Simulation summary

As• defect bonded to one each of Al, Ga and In near the Al₂O₃/In₀.₅Ga₀.₅As(001) (As-terminated) interface, in In₀.₅Ga₀.₅As, 0.8 Å from the lower As-terminated In₀.₅Ga₀.₅As(001)/Al₂O₃ interface (no. 2)
functional: HSE06
remark: one site in one model; a metastable level; the carrier is trapped on other atoms nearby; this method failed its lab check on Si and SiC
trap energy ET − EV for the 0/-1 transition, with respect to the In0.5Ga0.5As valence band: 0.28 eV
(0/-1) charge transition level below the CBM of In0.5Ga0.5As: 0.24 eV
ε(0/-1) − E_VBM, a-Al2O3: 3.86 eV
trap level (0/-1) below EC of a-Al2O3: 1.58 eV